Calculated properties

(010)-oriented Au3In5Sb surface [Imm2], 20.9 Å thin film | BEEF-vdW | mean density of states in a window of roughly ±0.2 eV centred on EF: 0.407 states/eV per atom
(010)-oriented Ba2Se3 surface [P-1], 9.8 Å thin film | optB88-vdW | electron affinity: 2.30 eV
ZrGe3O8 [P2] | HSE06+BSE | RI at 589 nm (incl. excitons): 2.128
BeCu2Br4 [I-42m], S(Br) center, 1/20 substitution | HSE06 | theoretical max. energy gap near EF: 2.581 eV | theoretical energy gap between occupied and unoccupied states: 0.988 eV | net spin magnetization integrated over the cell: 1 μB | largest local magnetic moment (spin contribution): 0.272 μB
SrGaP [Pnma], (110) surface, 7.7 Å film | PBEsol | E_vac − EF: 3.13 eV
In2AlGaSe4 [P1] | LDA (remark: doubtful: it includes the strain energy of another functional's geometry) | formation energy: -0.53 eV atom⁻¹
Rh3NiZn4 [P4/mmm], Ga substituting for Zn (14-fold site), 25% Ga | vdW-DF3-opt1 | mean density of states in a window of roughly ±0.4 eV centred on EF: 0.482 states/eV per atom
cubic perovskite CsCaH3 | HSE06 | theoretical E_gap: 4.32 eV
4H-Ge [P63/mmc], Li(Ge) center (site 2 of 2), x_Li = 12.5% | GFN1-xTB (tight binding) | theoretical energy gap between occupied and unoccupied states: 0.000 eV
WMo2Ge6 [Immm], (010) surface, 8.2 Å film | PBEsol | E_vac − EF: 4.50 eV
Rb3IrO4 [I4/mmm], Rh(Ir) center, 1/4 substitution | HSE06 | substitutional energy: 1.42 eV
Be2HgZnSe4 [Cm] | r2SCAN | reciprocal of the direction-averaged inverse hole effective mass: 0.375 mₑ
theta-Al2O3 | LDA (remark: doubtful: it includes the strain energy of another functional's geometry) | formation energy: -3.34 eV atom⁻¹ [experiment: Al2O3 (phase not stated): formation enthalpy -3.4613 eV/atom (298 K)]
W2Fe3P [P63/mmc] | PBEsol | net magnetic moment μ: 0.36 μB/atom
Sc4Zr [I4/m], (110) surface, 15.2 Å film | r2SCAN | specific surface energy: 1.35 J m-2
Hf4TiCN4 [I4/m], N(i)^0 center, 30-atom supercell | r2SCAN+SOC | mean density of states in a window of roughly ±0.4 eV centred on EF: 0.312 states/eV per atom
Hf2ZrSe6, Vac(Se)^0 center (next to 2 Hf and 1 Zr) in a sheet, 27-atom supercell | LDA | E_vac − EF: 5.07 eV
MgZnSSe [Pm], Ga(Zn) center (next to 1 S and 3 Se), x_Ga = 12.5% | HSE06 | theoretical max. energy gap near EF: 2.077 eV | theoretical energy gap between occupied and unoccupied states: 0.222 eV | net spin magnetization integrated over the cell: 0.999 μB | largest local magnetic moment (spin contribution): 0.286 μB
Ba2AgB2S6 [C2/m] | TM | theoretical E_gap: 0.00 eV
BaAgSeF [P4/nmm] | HSE06 | theoretical E_gap: 2.24 eV
Mg2Pd3Si [R-3m] | HSE06 | mean density of states in a window of roughly ±0.4 eV centred on EF: 0.189 states/eV per atom
Zr3S2Se3Te, 2D slab | vdW-DF-C09 | E_vac − E_VBM: 5.27 eV
MoPt3Pd3 [P63/m] | EAM (force field) (remark: without LO-TO splitting) | highest optical phonon frequency at Γ: 189 1/cm
(010)-oriented LaZn2GaGe surface [Imm2], 8.6 Å thin film | BLYP | theoretical E_gap: 0.00 eV